Computed values

Formula & Space group & System & Theory & Cell volume per atom [Å3/atom] \\
\hline
Al$_3$P$_2$As & #164 & +1% isotropic strain within the (0001) plane & DFT (PBEsol) & 16.9 \\
TiHfSi & #194 & - & DFT (PBE) & 16.8 \\